DFT results

[PBEsol] (41-54) twin boundary in WC-type TaN (remark: not checked against measurements; a lower structure may exist): interfacial energy of the grain boundary = 3.470 J m⁻²
[PBEsol] Σ21 (4-21)[11-2] symmetric tilt grain boundary in rock-salt TiN (remark: not checked against measurements): interfacial energy of the grain boundary = 2.569 J m⁻²
[PBEsol] the Σ9 (771)/(-5-57)[1-10] asymmetric tilt grain boundary in fcc Ir (remark: the same calculation in r2SCAN missed its lab check; may depend on the cell's size): interfacial energy of the grain boundary = 1.574 J m⁻²
[RPBE] Σ3 (112)[1-10] symmetric tilt grain boundary in bcc Mo (remark: the same calculation in r2SCAN missed its lab check): interfacial energy of the grain boundary = 0.539 J m⁻²
[PBEsol] the (41-52) twin boundary in WC-type MoP (remark: not checked against measurements): interfacial energy of the grain boundary = 1.919 J m⁻²
[PBEsol] the Σ3 (44-5)/(-2-27)[1-10] asymmetric tilt grain boundary in CsCl-type RhAl (remark: not checked against measurements): interfacial energy of the grain boundary = 1.026 J m⁻²
[PBEsol] asymmetric 50.1° grain boundary (2 -3 0)/(-2 8 -7) (Σ39) in fcc Cu (remark: not checked against measurements; a lower structure may exist): specific grain boundary energy = 0.99 J m⁻²
[HSE06] monoclinic HfO2 with a (100) twin boundary (remark: not checked against measurements): interfacial energy of the grain boundary = 0.071 J m⁻²
[RPBE] fcc Al Σ99 [1-10](771) symmetric tilt grain boundary (remark: the same calculation in r2SCAN missed its lab check): interfacial energy of the grain boundary = 0.341 J m⁻²
[RPBE] (112) TB in C54 TiSi2, axes labelled shortest to longest as a, b, c (remark: not checked against measurements): interfacial energy of the grain boundary = 1.039 J m⁻²
[r2SCAN] (114)[1-10] symmetric tilt grain boundary in θ-CuAl2 (remark: not checked against measurements; may include another fault beside the boundary): specific grain boundary energy = 0.217 J m⁻², areal excess volume = 0.00 Å
[HSE06] the Σ83 (119)[1-10] symmetric tilt grain boundary in rock-salt MgO (remark: not checked against measurements): interfacial energy of the grain boundary = 1.968 J m⁻²
[r2SCAN] Σ83 (735)[11-2] symmetric tilt grain boundary in rock-salt TiC (remark: not checked against measurements): specific grain boundary energy = 2.83 J m⁻², areal excess volume = 0.24 Å
[RPBE] the Σ3 (112)[1-10] symmetric tilt grain boundary in CsCl-type IrAl (remark: not checked against measurements): interfacial energy of the grain boundary = 0.490 J m⁻²
[PBEsol] asymmetrical 61° grain boundary (1 -1 0 1)/(8 -3 -5 -7) of hcp Ru (remark: not checked against measurements): specific grain boundary energy = 2.29 J m⁻²
[r2SCAN] Σ21 (4-21)[11-2] symmetric tilt grain boundary in fluorite CoSi2 (remark: not checked against measurements; may depend on the cell's size): specific grain boundary energy = 1.268 J m⁻², areal excess volume = 0.23 Å